First-principles data

* C3H5AgOS2 (space group P21/c): r2SCAN+rVV10 elastic constant (C46) -1.2 GPa
* ThSc2 (space group R-3m): DFT-r2SCAN mean Bader basin volume (Th) 42.3 Å³, mean Bader basin volume (Sc) 19.5 Å³
* BaYAgTe2Se (space group C2/m): r2SCAN+rVV10 field gradient Vzz (Se) 6.51 ×10²¹ V/m², field gradient's asymmetry (Se) 0.81
* BaBiF6 (space group R-3m): DFT-r2SCAN electron density of states mass 1.9 m_e, effective density of conduction states at 300 K 6.7e+19 per cm³, hole mass 3.8 m_e, hole density of states mass 8.3 m_e, effective density of valence states at 300 K 6e+20 per cm³, distance to the next valence band of its spin 2.11 eV